Calculated properties

Crystal	Symmetry	Case	Theory	Remark	Result	experimental value
Al1 Ta3(001) surface	Cmcm, No. 63	t_film = 7.0 Å	v2-sregTM	-	density of states within about 0.2 eV of the Fermi level 0.923 states/eV per atom	-
Ga1 N1 Zr3(110) surface	Cmcm, No. 63	t_film = 12.9 Å	PBEsol	-	density of states within about 0.2 eV of the Fermi level 0.775 states/eV per atom	-
O3 Ti1 Zn1(010) surface	P-1, No. 2	t_film = 9.7 Å	optB86b-vdW	-	ionization potential 7.32 eV	-
Ni1 P1 Sc1(001) surface	Pnma, No. 62	t_film = 3.5 Å	TASK	-	density of states within about 0.2 eV of the Fermi level 0.573 states/eV per atom	-
TiNbWN3	P3m1	neutral Nb-on-Ti antisite, 24-atom cell, from the pure elements	PBEsol	-	formation energy 0.87 eV	-
B2 Mo1 Ta1 W2	Cmmm, No. 65	-	r2SCAN+SOC	-	density of states within about 0.4 eV of the Fermi level 0.392 states/eV per atom	-
Zn2SeTe	R3m	neutral Zn-on-Te antisite, 28-atom cell	HSE06	-	calculated widest gap near the Fermi level 1.137 eV; calculated gap between filled and empty levels 0.801 eV	undoped ZnSe0.5Te0.5 (alloy, F-43m): band gap = 2.3 eV
Sc5Bi	Cmmm	-	MACE-MPA-0 (machine-learned potential)	-	bulk modulus 55 GPa	-
As1 Cu1 Zn1(110) surface	F-43m, No. 216	t_film = 4.1 Å	r2SCAN	-	ionization potential 3.86 eV	-
Ge1 Pt1 Sn1(110) surface	F-43m, No. 216	t_film = 6.6 Å	HISS	doubtful	density of states within about 0.2 eV of the Fermi level 0.339 states/eV per atom	-
Mo2 Pd6 Pt1(001) surface	C2/m, No. 12	t_film = 11.6 Å	r2SCAN	-	work function 4.88 eV	-
Cl1 Ga1	C2/m, No. 12	neutral Cl-on-Ga antisite (Cl_Ga), 32-atom host supercell	B3LYP	doubtful	calculated widest gap near the Fermi level 0.523 eV; net spin moment of the cell 0.000 μB	-